r2SCAN+SOC predicts that SrMgPd2Zn in I-4m2 has a mean density of states in a window of roughly ±0.2 eV centred on EF of 0.347 states/eV per atom.